Simulation summary

With optB88-vdW//rev-vdW-DF2, we obtain for *NH3 → *NH2 + *H on CO*-precovered Rh(111), 9.9 CO* nm⁻² (lateral cell area: 1.01 nm²) (remark: the same calculation in rev-vdW-DF2 missed its lab check on clean surfaces' barriers) a barrier height from the adsorbed reactant to the transition state of 2.02 eV, a reverse reaction barrier with respect to separately adsorbed products of 0.94 eV, an energy of the activated complex relative to the reactant in the gas phase of 0.48 eV and a ΔE_a,app (covered − clean), with gas-phase reference states of 0.19 eV.